Formula & Space group & System & Theory & Remark & Total magnetic moment per atom [μB/atom] \\
\hline
NdNi2Sb2 & P4/nmm & - & GGA-PBEsol & - & 0.68 \\
V6WO12 (11-20) & R-3 & 8.9 Å thick & r2SCAN meta-GGA & - & 0.63 \\
Cu2MnSiS4 (1 0 0) & I-42m & 10.6 Å thick & HISS & - & 0.62 \\
Ru2CoCuAl4 & P4mm & - & GGA-PBEsol & - & 0.03 \\
Pt2PdNi4 & R3m & (11-20) surface, 6.6 Å film & r2SCAN+rVV10 & - & 0.70 \\
CrCo3Te4Br4 & P1 & - & rVV10 & - & 0.25 \\
CaBe2Ge2-type ThCo2P2 (1 0 0) & - & 8.0 Å thick & GGA-PBEsol & - & 0.00 \\
Ti5Co4Al (1 0 1) & P4/mmm & 5.7 Å thick & GGA-PBEsol & - & 0.15 \\
UPS & P4/nmm & (100) surface, 14.8 Å film & DFT-LDA & - & 0.63 \\
Rb2VCl3F (1 0 0) & Immm & 10.5 Å thick & BEEF-vdW & not the ground state & 0.43 \\
Fr2NaFeCl6 (1 1 0) & Fm-3m & 7.3 Å thick & r2SCAN+rVV10 & - & 0.50 \\
Co2Ni3As2 & - & (010) surface slab, ca. 11 Å thick, in the ordered crystal's own setting, outermost Co sites occupied by Mn & N12 & - & 0.46 \\